Computed values

LAK on r²SCAN geometries run on low-density a-InGaZnO4 (ρ = 4.75 g/cm³), O atom (neighbours Ga at 1.87 Å (which has 4 O), In at 2.06 Å (3 O), In at 2.18 Å (5 O); 3.45 Å from the defect) at an O vacancy holding one H (charge 0; as H on metal; the missing O was bonded to 2 In and 1 Zn; nearest metals In at 1.6 Å, Zn at 2.4 Å, In at 2.4 Å, Ga at 3.0 Å and In at 3.7 Å) (remark: a learned potential made the glass; it may ionize in a larger cell; this form is never the stable one in HSE06) finished: s-projected atomic spin population (PAW sphere) = 0.005 electrons, spin-up minus spin-down p occupancy of the atom's PAW sphere = 0.045 electrons